## Cu6LaSi2 [P4/mmm], neutral Si monovacancy, 36-atom supercell
r2SCAN meta-GGA results
mean outward NN displacement Δr around the defect: 0.024 Å
maximum atomic displacement in the host lattice: 0.103 Å

## Zr4Zn2S [C2/m], (010) surface, 9.4 Å film
r2SCAN meta-GGA results
specific surface energy: 1.79 J/m²

## NbZr2HfN4 [P2/m], C-for-N substitution (next to 2 Hf, 1 Nb and 3 Zr), 1 out of 16
DFT (PBEsol) results
density of states within about 0.4 eV of the Fermi energy: 0.361 states/eV per atom

## NiPt2Y3, (110)-oriented slab, thickness ≈ 12 Å, indexed as {110} in the underlying cubic cell, Co substituted for the outermost Pt
HSE03 results
calculated bandgap: 0.00 eV